Simulation summary

Formula & Space group & System & Method & Result \\
\hline
Cs2MnBr4 & Pnma & (100) surface, ending in Cs over 2 Br, Br, Mn and Cs & r2SCAN+U+rVV10 & filled surface-state position with respect to the VB maximum 0.64 eV; azimuthally averaged tensile surface stress 0.0 N/m \\
orthorhombic SrY$_2$O$_4$ (strontium yttrate) & Cmcm & N$_{O}$ defect, crystallographic site 4a located at 0, 0, 0 & HSE06 hybrid DFT & trap level E$_t$ − E$_v$ (+/0) 0.86 eV; trap depth E$_c$ − E$_t$ (+/0) 3.84 eV; trap level E$_t$ − E$_v$ (0/-) 2.08 eV; trap depth E$_c$ − E$_t$ (0/-) 2.62 eV \\
ZrTaN & P4/nmm & Ta and Zr on each other's sites, charge: 0 & r2SCAN meta-GGA & antisite pair formation energy (nearby sites) 2.22 eV \\
monoclinic NiCr$_2$Se$_4$ (40$\bar{1}$) surface & C2/m & Se-terminated, with Cr, Se and Ni beneath, from the bulk band edges & HSE06 hybrid DFT & E$_{vac}$ − E$_{CBM}$ 5.06 eV \\